First-principles data

the reaction MoO2(C2H5)Br* + H* → MoO2Br* + C2H6* on Mo(110) was studied in RPBE//rev-vdW-DF2 (remark: the saddle is only one stage's, and another may be higher; DFT didn't follow the whole path), where its ΔE‡ from the separately adsorbed reactants equals 1.38 eV. cyclo[C(C(C)(CH$_{3}$))CHCC(C)CHCH]* + O* → cyclo[C(C(C)(CH$_{2}$))CHCC(C)CHCH]* + OH* on Ru(10$\bar{1}$1) was studied in r²SCAN+rVV10//rev-vdW-DF2 (remark: the same calculation in rev-vdW-DF2 missed its lab check), where its ΔE‡ from the separately adsorbed reactants equals 1.69 eV. Within r²SCAN+rVV10//rev-vdW-DF2, the reaction Rh(EtCp)(chd)* + O* → Rh(chd)* + cyclo[C(CH2CH3)(O)CHCHCHCH]* on Rh(211) (chd: 1,3-cyclohexadiene) (remark: the same calculation in rev-vdW-DF2 missed its lab check; a much lower path may exist; only an estimate, as no saddle converged; the slab's lower magnetic state isn't used) is found to have a ΔE‡ from the separately adsorbed reactants of 2.71 eV.